When Ag2 S6 Te1 V3 [Pm] is calculated with r2SCAN meta-GGA, the states at Fermi level with spin-orbit coupling is 0.17 per eV per atom.

We ran r2SCAN meta-GGA on Ir1 O4 Sr2(103) [I4/mmm] (outermost layer half a plane of O, subsurface Sr) and found that its tensile surface stress averaged over directions is 0.1 N/m.

We ran r2SCAN+rVV10 on Ga1 K2 Na1 P2(011) [Ibam] (outermost layer P, subsurface K) and found that its outer atoms move out from slab middle (P) is -0.20 Å.

We ran r2SCAN meta-GGA on an isolated Mn solute atom in Mo9 Se11 [P6_3/m] (remark: it replaces Mo; with a chemical potential of 0.0 eV for the replaced atom) and found that its heat of solution from its element is -0.04 eV.

When Ba1 O5 Ti2(100) [Pnma] (outermost layer Ba, subsurface O and O, from the bulk band edges) is calculated with r2SCAN meta-GGA, the ionization energy is 4.95 eV.

We ran r2SCAN meta-GGA on a hole trapped by its own lattice distortion in Cd1 Mg5 S6 [C2/m] (remark: no self-trapped carrier was found) and found that its trapping energy is 0.00 eV.

We ran r2SCAN+U on Al2 F9 Fe1(01-11) [P-3m1] (outermost layer half a plane of F, subsurface FeAl2F6) and found that its surface energy is 0.85 J/m².

When a Ge vacancy (VGe) in Cd1 Cu2 Ge1 S1 Te3 [Cm] is calculated with r2SCAN+rVV10 with HSE06 band edges, the unpaired electrons (charge -2) is 2 and the unpaired electrons (charge -3) is 1.

When an isolated Ga solute atom in As1 Cu1 Si1 Zr1 [P4/nmm] is calculated with r2SCAN meta-GGA (remark: it replaces Si; with a chemical potential of 0.0 eV for the replaced atom), the heat of solution from its element is 0.18 eV.

When interstitial H (H_i) in Al1 Au1 Te2 [P4_2/m] is calculated with r2SCAN+rVV10 with HSE06 band edges, the transition level above valence band (+1/0) is 1.16 eV, the transition level below conduction band (+1/0) is 1.26 eV, the transition level above valence band (0/-1) is 1.22 eV and the transition level below conduction band (0/-1) is 1.21 eV.

When the (11-1) surface of CaNb(PO4)2 [C2/m] (ending in half a plane of CaO2 over O) is calculated with r2SCAN meta-GGA, the surface energy is 0.63 J/m².

When Bi2 Mg2 Sr1(10-11) [P-3m1] (outermost layer Mg, subsurface Bi, from the bulk band edges) is calculated with r2SCAN+rVV10, the ionization energy is 3.81 eV.

We ran r2SCAN with HSE06 band edges on Cr on Ga's site in GaAlP2 [R3m] and found that its unpaired electrons (charge +1) is 2, its unpaired electrons (charge 0) is 3, its unpaired electrons (charge -1) is 4 and its unpaired electrons (charge -2) is 5.

When Be on Ga's site next to Li on Ga's site in β-Ga2O3 [C2/m] is calculated with PBE0, the binding energy (positive if they attract) (Be_Ga(0) + Li_Ga(0) → Be_Ga–Li_Ga(0)) is 0.57 eV, the binding energy (positive if they attract) (Be_Ga(-1) + Li_Ga(0) → Be_Ga–Li_Ga(-1)) is 0.52 eV, the binding energy (positive if they attract) (Be_Ga(-1) + Li_Ga(-1) → Be_Ga–Li_Ga(-2)) is -0.01 eV and the binding energy (positive if they attract) (Be_Ga(-1) + Li_Ga(-2) → Be_Ga–Li_Ga(-3)) is -0.70 eV.

We ran r2SCAN with HSE06 band edges on substitutional Ti on the Mg site (TiMg) in rock-salt MgO and found that its transition level above valence band (+2/+1) is 3.40 eV, its transition level below conduction band (+2/+1) is 3.15 eV, its transition level above valence band (+1/0) is 5.01 eV and its transition level below conduction band (+1/0) is 1.53 eV.

When a random substitutional alloy of InxAl1−xSb (x = 0.756) [F-43m] is calculated with r2SCAN+rVV10, the mixing energy is 4.5 meV/atom, the interaction parameter is 0.049 eV per shared site, the density is 5.38 g/cm³ and the volume above Vegard's law is -0.2 %.